DFT results

polar orthorhombic (Pca21) ZrO2 with In on 6.25% of the cation sites and Nb on 6.25% of the cation sites (stress-free, one quasi-random Zr28In2Nb2O64 cell) was studied in r2SCAN+rVV10, where its effective coordination number of indium equals 6.5, its mean bond length around In equals 2.195 Å, its effective coordination number of zirconium equals 6.7, its mean bond length around Zr equals 2.145 Å, its effective coordination number of niobium equals 6.4 and its mean bond length around Nb equals 2.042 Å. Within transition-state theory on HSE06-D3(BJ)//r2SCAN+rVV10, the reaction OH* + BuSH → SBu* + H2O (BuSH = butanethiol) on a-HfO2 with an OH site density of 6.7 sites/nm² (1.19 nm² cell, gas at 10 Pa) (remark: r2SCAN+rVV10 missed its lab check on sticking probabilities; a lower path may exist; one patch of a glass that a learned potential made; the product can fall back, so it assumes a further step that takes 1 s; with estimated vibrations) is found to have a log10 of the net rate per site in s⁻¹ at 150 °C, ignoring competing reactions of -5.8, a log10 of the net rate per site in s⁻¹ at 250 °C, ignoring competing reactions of -3.9, a log10 of the net rate per site in s⁻¹ at 350 °C, ignoring competing reactions of -2.9 and a log10 of the net rate per site in s⁻¹ at 450 °C, ignoring competing reactions of -2.1. antipolar orthorhombic (Pbca) Hf0.5Zr0.5O2 with Si on 6.25% of the cation sites and uncompensated vacancies on 3.12% of the O sites (stress-free, one quasi-random Hf15Zr15Si2O62 cell) was studied in HSE06 on r2SCAN+rVV10 geometries (remark: not checked against measurements; the polar phase is strongly distorted), where its highest occupied energy level vs. that of the polar Pca2_1 polymorph, aligned on the anions equals -0.31 eV and its conduction-band-minimum shift from the polar Pca21 phase's value, anion-aligned equals -0.15 eV. Within scalar-relativistic r2SCAN, the silicon–gallium neutral-atom pair in isolation (lowest electronic state found) is found to have a highest occupied orbital eigenvalue εH at 0.5 Å of -3.44 eV, a highest occupied orbital eigenvalue εH at 0.6 Å of -6.79 eV, a highest occupied orbital eigenvalue εH at 0.7 Å of -7.53 eV, a highest occupied orbital eigenvalue εH at 0.8 Å of -7.13 eV, a highest occupied orbital eigenvalue εH at 0.9 Å of -6.72 eV and a highest occupied orbital eigenvalue εH at 1 Å of -6.71 eV. the TS of the protolysis ZrF4(g) + CH3OH(g) → Zr(CH3O)F3(g) + HF(g) (singlet path) was studied in ωB97X-D3(BJ), where its distance between the H and F atoms of the bond being made equals 1.06 Å and its Mayer bond order of the developing hydrogen–fluorine bond equals 0.63. the gas-phase reaction GaCl2(NH2) → GaCl(NH2) + Cl was studied in CCSD(T)//PBE0-D3(BJ) (remark: not checked against measurements), where its reaction enthalpy for bond cleavage at 298 K equals 423.3 kJ mol⁻¹. Within DFT-PBEsol, the band of the C-C stretch of CH bonded to two C and Hf (the higher in wavenumber of 2 such; 2 modes per cell) at the reacting site before the step O-Hf(C5H5)(NMe2)2* → O-HfH(C5H5)(NMe2)* + MeN=CH2 (earlier: HfCp(NMe2)3 binds at O-H and loses NMe2 as HNMe2) on α-cristobalite SiO2(101) surface with 4.9 single silanol groups per nm² (1.6 nm² cell) (remark: not checked against measurements) is found to have an IIR per cell (E ⊥ surface) of 0.4 km/mol. gaseous PH2Et (name: ethylphosphine) was studied in B2GP-PLYP-D3(BJ)//ωB97X-D3(BJ) (remark: not checked against measurements), where its adiabatic ionisation potential (AIP) equals 8.69 eV. A Ga atom (neighbours O at 1.82, 1.83 and 1.86 Å; H at 1.62 Å; nearest metal Ga at 3.06 Å; 1.62 Å from the defect) at an O vacancy holding two H (charge +2; as one H on metal and a hydroxyl; the missing O was bonded to 2 In and 1 Ga; nearest metals Ga at 1.8 Å, In at 2.3 Å, In at 2.4 Å, Ga at 3.2 Å and In at 3.4 Å) in low-density a-InGaZnO4 (ρ = 5.24 g/cm³) was studied in LAK on r2SCAN geometries (remark: such values missed their lab check; a learned potential made the glass), where its ⁷¹Ga quadrupole coupling constant (C_Q) equals 10.3 MHz and its quadrupolar asymmetry parameter ηQ equals 0.85. F adatom on Si-terminated tetragonal MoSi2(112) was studied in rev-vdW-DF2, where its d(F_ads–Si_surf), shortest equals 1.63 Å. Within transition-state theory on rev-vdW-DF2//r2SCAN+rVV10, dichlorobis(cyclopentadienyl)hafnium adsorbed on a full inhibitor layer of acetylacetone (enol) (bound by Hacac → C5H7O2* + ½ H2; 2.7 per nm²), less one molecule per cell, on W(110) (clean surface) (1.48 nm² cell) (remark: not checked against measurements; with estimated vibrations) is found to have an Arrhenius E_des for intact molecular desorption at 250 °C of 1.74 eV, a log10(k_des/s⁻¹) for molecular desorption at 150 °C of -2.0, a log10(k_des/s⁻¹) for molecular desorption at 250 °C of 2.0 and a log10(k_des/s⁻¹) for molecular desorption at 350 °C of 4.6. Within r2SCAN ΔSCF on r2SCAN+rVV10 geometries, a C atom (bonded to 3 H and C; C-C 1.54 Å; one of 2 alike) of intact adsorbed AlEt3 on a-Al2O3 with F coverage of 7.2 nm⁻² (coverage 0.90 per nm²) (remark: its lab check passed, but had no case like this; one small patch, and a learned potential made the glass; the surface is metastable, as it has a lower form; partly dissociated, with a bond stretched by over 18%; a bond of the surface opens) is found to have a C 1s core-electron binding energy (CEBE) from the adsorbate-free substrate's vacuum level on a scale anchored to one measured line of 290.35 eV. Within PBE0-D3(BJ)//ωB97X-D3(BJ), the gas-phase dissociative electron attachment e⁻ + NHMe → NMe + H⁻ (parent molecule: methylaminyl radical) (remark: not checked against measurements) is found to have a thermodynamic threshold energy at 0 K of 2.92 eV. Within collision-limit rate theory on r2SCAN-D4//ωB97X-D3(BJ), the gas-phase protolysis Co(tmeda)Cl2 + HCOOH → Co(tmeda)(HCOO)Cl + HCl (tmeda: tetramethylethylenediamine) (remark: the same calculation in ωB97M-V missed its lab check on rates; no saddle was found, and the real rate may be far lower; a second search found a slower path, over a saddle) is found to have a base-10 logarithm of an upper limit to the limiting high-pressure rate constant k∞ in cm³ molecule⁻¹ s⁻¹ at 100 °C of -14.8, a base-10 logarithm of an upper limit to the limiting high-pressure rate constant k∞ in cm³ molecule⁻¹ s⁻¹ at 200 °C of -13.9, a base-10 logarithm of an upper limit to the limiting high-pressure rate constant k∞ in cm³ molecule⁻¹ s⁻¹ at 300 °C of -13.3 and a base-10 logarithm of an upper limit to the limiting high-pressure rate constant k∞ in cm³ molecule⁻¹ s⁻¹ at 400 °C of -12.8. the gas-phase reaction P(SiMe3)Cl2 → PCl2 + SiMe3 was studied in a collision-limit estimate on ωB97M(2)//PBE0-D3(BJ) (remark: not checked against measurements), where its log10 of the upper-bound first-order rate constant (s⁻¹) in the high-pressure limit at 200 °C equals -12.6, its log10 of the upper-bound first-order rate constant (s⁻¹) in the high-pressure limit at 300 °C equals -7.0 and its log10 of the upper-bound first-order rate constant (s⁻¹) in the high-pressure limit at 400 °C equals -3.2. An interstitial C atom (C(i)) in wurtzite cadmium monosulfide was studied in r2SCAN+rVV10 (remark: the spin is unsure; a lower state may be missing), where its number of unpaired electrons in the +4 charge state equals 0.0, its number of unpaired electrons in the +3 charge state equals 1, its number of unpaired electrons in the +2 charge state equals 0.0, its number of unpaired electrons in the +1 charge state equals 1, its number of unpaired electrons in the 0 charge state equals 2 and its m_loc(C), q = +3, PAW-sphere projection equals 0.38 Bohr magnetons. Within PBEsol on r2SCAN geometries, Pd_Ta in a-Ta50Si20N30 (mean over sites) (remark: not checked against measurements; a learned potential made the glass) is found to have a substitution energy with bulk Pd and bulk Ta as reference states of 1.11 eV. Within DD-PBE0 on HSE06 geometries, an O-on-N substitution (ON) in β-trisilicon tetranitride (charge -2, spin 1/2, on the N site with 3 Si at a mean 1.74 Å, about C1 symmetry, nucleus: Si with 1 O at 1.65 Å and 3 N at 1.75 to 1.82 Å, with the most spin) (remark: this charge is never the stable one; the isotropic part lacks core polarization) is found to have an isotropic ²⁹Si hyperfine parameter A_iso of -268 MHz and an axial component b of the ²⁹Si hyperfine tensor (A∥ = a + 2b) of -25.7 MHz. Within DFT-r2SCAN, a Ga atom (bonded to 4 O; 3.68 Å from the defect) at interstitial H (charge -1; as H on metal; nearest metals In at 1.9 Å, In at 2.0 Å, In at 2.8 Å, In at 3.1 Å and In at 3.4 Å) in a-In–Ga–Zn–O with cation ratio In:Ga:Zn = 2:2:1 (remark: not checked against measurements; a learned potential made the glass; usually not the lowest form at this charge; without the cell's charged background, about 0.2 eV higher per unit of positive charge; with the core hole its sign may differ) is found to have an initial-state contribution to the Ga 1s binding energy shift from the average over Ga atoms in the defect-free film of -0.24 eV and an initial-state ΔBE(Ga 1s) vs. the same atom without the defect of -0.10 eV. the aqueous [Mn(HO2)3(H2O)3]⁻ ion (distorted octahedral, sextet, ligand bound by 2 O and 1 OH, protonated at O ×2 and coordinated O; ligand, in any protonation state: peroxide) was studied in B3LYP-D4/C-PCM with no outer waters, where its highest normal-mode frequency (harmonic) equals 3811 cm^-1. the gas-phase reaction [GaCl2(OMe)]2 → 2 GaCl2(OMe) was studied in r2SCAN-D4//PBE0-D3(BJ) (remark: not checked against measurements), where its reaction enthalpy for dissociation at 298 K equals 220.1 kJ mol⁻¹. gaseous NbF5(OH2) (name: aquapentafluoroniobium) was studied in binary-encounter-Bethe (BEB) theory on Hartree-Fock orbitals with an ωB97M-V threshold (remark: not checked against measurements; its ionization threshold is unsure; Hartree-Fock's electronic state may differ from DFT's), where its total electron ionization cross section at 15 eV equals 0.0324 Å², its total electron ionization cross section at 20 eV equals 0.672 Å², its total electron ionization cross section at 30 eV equals 3.66 Å², its total electron ionization cross section at 50 eV equals 7.13 Å², its total electron ionization cross section at 70 eV equals 8.79 Å² and its total electron ionization cross section at 100 eV equals 9.70 Å². Within DFT-r2SCAN, a Zn atom (bonded to 4 O at 1.90 to 2.05 Å) (the higher in coupling of 2 such) in In-Zn-O in the amorphous phase (In:Zn at. ratio 1:3) (defect-free, quenched sample 3) (remark: such values missed their lab check; a learned potential made the glass; the sign means little, as η is near 1) is found to have a ⁶⁷Zn NQCC (C_Q) of 16.5 MHz and a quadrupolar asymmetry parameter ηQ of 0.98. Within r2SCAN + Boltzmann transport with a constant mean free path, ZrGa2-type Al2Ti (r2SCAN structure, axes a < c < b) (remark: not checked against measurements) is found to have a transverse orbital magnetoresistance ratio averaged over three axes for field times mean free path of 100 T nm of 2.6 %, a transverse orbital magnetoresistance ratio averaged over three axes for field times mean free path of 1000 T nm of 52 %, a longitudinal orbital magnetoresistance Δρ/ρ at Bℓ = 100 T nm, averaged over three axes of 1.1 % and a longitudinal orbital magnetoresistance Δρ/ρ at Bℓ = 1000 T nm, averaged over three axes of 17 %. the gas-phase reaction BiH2Me → BiH2 + Me was studied in a collision-limit estimate on ωB97M-V//PBE0-D3(BJ) (remark: not checked against measurements), where its log10 of the upper-bound first-order rate constant (s⁻¹) in the high-pressure limit at 200 °C equals -4.9, its log10 of the upper-bound first-order rate constant (s⁻¹) in the high-pressure limit at 300 °C equals -1.0 and its log10 of the upper-bound first-order rate constant (s⁻¹) in the high-pressure limit at 400 °C equals 1.7. Within DFT-r2SCAN, an O atom (bonded to 3 Ga; 2.55 Å from the defect) at interstitial H (charge -1; as H on metal; nearest metals Ga at 1.5 Å, Ga at 2.9 Å, Ga at 2.9 Å, Ga at 3.0 Å and Ga at 3.3 Å) in non-crystalline Ga2O3 (remark: not checked against measurements; a learned potential made the glass; usually not the lowest form at this charge; without the cell's charged background, about 0.2 eV higher per unit of positive charge; with the core hole its sign may differ) is found to have an initial-state contribution to the O 1s binding energy shift from the average over O atoms in the defect-free film of -0.67 eV and an initial-state ΔBE(O 1s) vs. the same atom without the defect of -0.79 eV. Within r2SCAN+rVV10, the etch step (*Si)Si(OH)3 + H2O(g) + H2O(g) → *SiH + H2O(g) + Si(OH)4(g) (H2O breaking the last Si-Si back bond, with a second H2O as the proton's relay; once the site has reacted with 2 H2O) on Si0.5Ge0.5(100)-(2×1), with one H on each dimer atom (at the Si that starts bonded to O at 1.63, O at 1.64, O at 1.65 and Si at 2.36 Å, whose 2.36 Å bond breaks, 1.22 nm² cell) (remark: may include the relief of strain in an etched pit; one random arrangement of the alloy) is found to have a r(Si–H) (newly formed bond, product) of 1.49 Å. Within HSE06 ΔSCF, a Si atom (bonded to 1 H at 1.49 Å and 3 C at 1.85 to 1.88 Å; bonded to the added H; 0.9 Å into the 4H-SiC from the interface at the Si face (0001) of 4H-SiC) at interstitial H (charge -1; 0.6 Å into the amorphous SiO2 from the interface at the Si face (0001) of 4H-SiC) in a stack of SiO2/4H-SiC (polar faces) (remark: atoms' shifts narrowly missed their lab check; one small model of the interface; the frozen core made Si's shifts 12% too large in test molecules) is found to have a shift in the silicon 2p core-electron binding energy from its mean inside the pristine 4H-SiC of -0.77 eV. An In atom (bonded to 5 O at 2.07 to 2.38 Å) in In-Zn-O in the amorphous phase (In:Zn at. ratio 5:1) (defect-free, quenched sample 1) was studied in r2SCAN with semicore states (remark: such values missed their lab check, which had only other elements; a learned potential made the glass), where its ¹¹⁵In NMR quadrupolar coupling parameter C_Q equals -250 MHz. Within ωB97X-D3(BJ), the gas-phase protolysis Co(tmeda)Cl2 + HI → Co(tmeda)ClI + HCl (tmeda: tetramethylethylenediamine) is found to have a change in entropy from reactants to products at 298 K and 1 bar of -0.5 J/(mol K) and a zero-point energy correction to the reaction enthalpy of 2.7 kJ mol⁻¹. Within binary-encounter-Bethe (BEB) theory on Hartree-Fock orbitals with an ωB97M-V threshold, gaseous RuF4 (name: ruthenium tetrafluoride) (remark: not checked against measurements; Hartree-Fock's electronic state may differ from DFT's) is found to have a total electron ionization cross section at 200 eV of 7.14 Å², a total electron ionization cross section at 500 eV of 4.84 Å² and a total electron ionization cross section at 1000 eV of 3.11 Å². the gas-phase electron-impact dissociative ionization e + TeH(NCO) → Te(NCO)⁺ + H + 2e was studied in ωB97M-V//ωB97X-D3(BJ) (remark: not checked against measurements), where its thermodynamic threshold energy at 0 K equals 11.28 eV.